| Compound | Case | Theory | Remark | Co 2p3/2 CLS relative to the substrate component [eV] | Co 2p3/2 CLS in the initial-state approximation, relative to the substrate peak [eV] | Co 2p3/2 final-state shift vs. the substrate line [eV] |
|---|---|---|---|---|---|---|
| bare Co(0001) surface | surface Co atom (bonded to 9 Co, and to S of the adsorbate; 0.1 Å above the adsorbate-free surface's top heavy atom; one of 2 alike) beside reacted BuSH (split into C4H9S (on Co) and H (on Co)), adsorbed at a surface density of 1.19 × 10¹⁴ per cm² | r²SCAN ΔSCF on r²SCAN+rVV10 geometries | its lab check passed, but had no case like this; other products may be lower; about the mean of a spin-split line | -0.13 | -0.17 | 0.04 |